Calculations on InHg₂RbSe₄ in I222 with vdW-DF3-opt2 yield an E_f of -0.5 eV atom⁻¹. Calculations on Zr6CuSi2 in P-62m with r²SCAN yield an E_f of -0.5 eV atom⁻¹. Calculations on HfCu3 in Pm-3m with r²SCAN yield an E_f of 0.1 eV atom⁻¹. With DFT-LDA, we obtain for SnAgHf₄N₂ in P6̄m2 (remark: doubtful: it includes the strain energy of another functional's geometry) an E_f of -1.2 eV atom⁻¹. Calculations on PtAl₃ in Pm3̄m with GGA-PBEsol yield an E_f of -0.5 eV atom⁻¹. Calculations on TiGe₃C₄ in R3m with r²SCAN yield an E_f of 0.2 eV atom⁻¹. Calculations on GaCsS₂-mC16 with r2SCAN+SOC yield an E_f of -1.3 eV atom⁻¹. With TM, we obtain for InCrAu₂O₄ in C2/m (remark: not the ground state; doubtful: it includes the strain energy of another functional's geometry) an E_f of -1.2 eV atom⁻¹. With r²SCAN, we obtain for Ag₂Tl₂SeTe in P6̄m2 an E_f of -0.3 eV atom⁻¹. With DFT-LDA, we obtain for GaBiO₂S in P4mm an E_f of -1.5 eV atom⁻¹. With GGA-PBEsol, we obtain for ZnCd₅Se₃Te₃ in P3m1 an E_f of -0.5 eV atom⁻¹. Calculations on Pt₁₀WMo in C2/m with AM05 (remark: doubtful: it includes the strain energy of another functional's geometry) yield an E_f of -0.2 eV atom⁻¹. With LAK, we obtain for Al₃Pd₂RhZr₃ in P6̄2m (remark: doubtful: it includes the strain energy of another functional's geometry) an E_f of -0.8 eV atom⁻¹. Calculations on MgSr₄Te₅ in I4/mmm with GGA-PBEsol yield an E_f of -1.5 eV atom⁻¹. Calculations on B8P5Sb3 in Pm with GGA-PBEsol yield an E_f of 0.0 eV atom⁻¹. Calculations on CdSnPAs in I212121 with LAK (remark: doubtful: it includes the strain energy of another functional's geometry) yield an E_f of -0.2 eV atom⁻¹. Calculations on GaHf₄Si in I422 with MS2 (remark: doubtful: it includes the strain energy of another functional's geometry) yield an E_f of -0.6 eV atom⁻¹. With GGA-PBEsol, we obtain for Nb₂TaP₃ in Imm2 an E_f of -1.1 eV atom⁻¹. With r2SCAN+SOC, we obtain for TiSrBaS₄ in P2₁/m an E_f of -2.1 eV atom⁻¹. With r2SCAN+rVV10, we obtain for Zn₂BeCaO₄ in I4̄2m (remark: doubtful: it relaxed to a cell whose proportions differ from the given one's by over 8%) an E_f of -2.3 eV atom⁻¹. With r²SCAN, we obtain for TiMg in Cmme an E_f of 0.0 eV atom⁻¹. Calculations on Hg₃Cd₂STe₄ in Cm with PET-MAD-S 1.6+D3(BJ) (machine-learned potential) yield an E_f of -0.3 eV atom⁻¹. With r²SCAN, we obtain for Tl₂Al₃P₃S₃ in Pm an E_f of -0.6 eV atom⁻¹. Calculations on AlMgTlCl₆ in P312 with r²SCAN yield an E_f of -1.8 eV atom⁻¹.